When a neutral Sn interstitial in Sn4S7Te (space group R3m) (24-atom cell, from the pure elements) is calculated with SevenNet-0 (machine-learned potential), the formation energy is -0.03 eV.